Calculated properties

the (110) Sc₈C₂N₃ surface (C2/m, No. 12) (16.6 Å film) was studied in LDA, where its D(E) averaged from about 0.2 eV below to about 0.2 eV above EF equals 0.727 states/eV per atom.

The (001) surface of LiTlHgTe2 (C2/m) (9.1 Å film) was studied in rev-vdW-DF2 (remark: doubtful: it includes the strain energy of another functional's geometry), where its surface energy σ equals 0.22 J/m².

Within r2SCAN+rVV10, a neutral Cu-on-Zr antisite defect in ZrCu₄Zn (F-43m, No. 216) (24-atom cell, from the pure elements) is found to have an E_f of 1.90 eV.

A neutral Au-on-Pd antisite (site 3 of 3) in Pd2Au3Cu (C2/m) (36-atom cell, from the pure elements) was studied in SevenNet-0 (machine-learned potential), where its E_f equals 0.14 eV.

A Cd atom occupying a Mg lattice site (next to 1 Ca and 11 Mg) in CaMg₈ (I4/mmm, No. 139) (1 in 24) was studied in r2SCAN, where its substitution energy E_sub equals -0.29 eV.

A (101)-oriented film of Ta₂Al (about 10 Å thick, with Ga for the outermost Al) was studied in HSE06, where its D(E) averaged from about 0.2 eV below to about 0.2 eV above EF equals 0.589 states/eV per atom.

the (010) Ag₂SnSe₃ surface (Fdd2, No. 43) (19.2 Å film) was studied in N12-SX, where its ionization energy equals 5.60 eV.

RhPb₂ (I4/mcm, No. 140) was studied in HSE06, where its D(E) averaged from about 0.4 eV below to about 0.4 eV above EF equals 0.449 states/eV per atom.

A 2D sheet of SbSeCl was studied in PBEsol, where its E_vac − E_CBM equals 4.81 eV.

Within r2SCAN, a neutral Sb-on-Ga antisite defect (site 4 of 6) in Ga₆P₄AsSb (Pm, No. 6) (24-atom cell, from the pure elements) is found to have an E_f of 2.75 eV.

Within r2SCAN, the (100) Zr₂AuGe₂ surface (P4/mbm, No. 127) (3.4 Å film) is found to have a calculated E_gap of 0.00 eV.

Within LAK, Cd₆S₄TeSe (C2, No. 5) (remark: doubtful: it includes the strain energy of another functional's geometry) is found to have a formation enthalpy of -0.67 eV per atom.

the (110) Ni₃In₄ surface (C2/m, No. 12) (11.6 Å film) was studied in PBEsol, where its D(E) averaged from about 0.2 eV below to about 0.2 eV above EF equals 0.606 states/eV per atom.

Within BEEF-vdW, a (110)-oriented film of W₃GeSi₅ (about 9 Å thick, with Pt for the outermost Ge) is found to have a work function of 4.81 eV.

A Bi atom occupying an As lattice site (6-fold site) in La₂PtAs₂ (P6₃/mmc, No. 194) (1 in 12) was studied in r2SCAN+D3(BJ), where its substitution energy E_sub equals 1.26 eV.

K₁₆Au₄TeCl₁₁ (I4/mmm, No. 139) was studied in r2SCAN, where its calculated max. energy gap near EF equals 3.208 eV and its calculated HOMO-LUMO gap equals 0.000 eV.